When the (103) surface of YAu2Si2 (I4/mmm) (ending in Au over Si) is calculated with r²SCAN, the surface energy is 0.86 J/m².
We ran r²SCAN on the (112) surface of CrFe2Rh (I4/mmm) (ending in CrFe2Rh over CrFe2Rh) and found that its surface energy is 2.07 J/m².
We ran r²SCAN on the (11-3) surface plane of monoclinic La2ZnIrO6 (P2_1/c) (terminated by O over 3 O) and found that its surface energy is 1.27 J/m².
When the (010) surface of Rb2AgNbS4 (Fddd) (ending in 2 S over Rb2AgNb) is calculated with r2SCAN+rVV10, the surface energy is 0.34 J/m².
When the (10-10) surface plane of trigonal Y9In3N2 (P-3m1) (terminated by half a layer of YIn over 2 Y) is calculated with r²SCAN, the surface energy is 1.16 J/m².
When the (11-22) surface of Al2(HPO3)3 (P63/m) (ending in H over 2 O (out of PO3), Al2HPO2 (out of Al2HP2O2), O, P (out of Al2HP2O2), PO (out of PO3), H and 2 O) is calculated with r²SCAN, the surface energy is 0.37 J/m².
We ran r2SCAN+U on the (10-1) surface plane of monoclinic Ca2CoSbO6 (P2_1/c) (terminated by 2 O over O) and found that its surface energy is 1.28 J/m².
When the (100) surface of RbAu (Pm-3m) (ending in half a plane of Rb over Au) is calculated with r²SCAN (remark: The ionisation energy lies outside the usual range, so it may be wrong), the surface energy is 0.35 J/m².
We ran r2SCAN+U on the (100) surface plane of monoclinic Ca3MnFe2O8 (P2_1) (terminated by half a layer of O over O) and found that its surface energy is 1.31 J/m².
When the (011) surface plane of monoclinic K4P2S6·4H2O (P2_1/c) (terminated by H over O) is calculated with r²SCAN, the surface energy is 0.21 J/m².
When the (001) surface of AgMg2InTe4 (I-42m) (ending in half a plane of Mg over 2 Te) is calculated with r2SCAN+rVV10, the surface energy is 0.56 J/m².
When the (100) surface of ScCu4In (F-43m) (ending in half a plane of Sc over 2 Cu) is calculated with r²SCAN, the surface energy is 1.68 J/m².
We ran r2SCAN+rVV10 on the (10-1) surface plane of monoclinic KYGeS4 (P2_1) (terminated by Y over S) and found that its surface energy is 0.47 J/m².
When the (001) surface plane of chalcopyrite copper gallium ditelluride (terminated by half a layer of Te over CuGa) is calculated with r2SCAN+rVV10, the surface energy is 0.71 J/m².
We ran r²SCAN on the (110) surface plane of tetragonal BiInTaO6 (P4_2nm) (terminated by O over 2 O) and found that its surface energy is 0.61 J/m².
We ran r²SCAN on the (110) surface plane of orthorhombic Ca2MgCrN4 (Pmn2_1) (terminated by Mg over CaN) and found that its surface energy is 0.72 J/m².